Compound; Space group; System; Functional; V/N [A^3/atom]
hexagonal Y2InGaO6; P-6m2; at p = 1.5 GPa; DFT (PBE); 13.5